Computed values

At the PBEsol on rescaled r²SCAN geometries level, a freestanding nanowire (growth direction [110], diameter 0.98 nm) of RhAl [No. 221] (wire stoichiometry Al$_{12}$Rh$_{12}$, 24 atoms in the 1D unit cell) (remark: not checked against measurements) shows an excess energy over the bulk crystal (0 K) of 0.866 eV/atom and an excess energy per nominal surface area (0 K) of 2.58 J/m².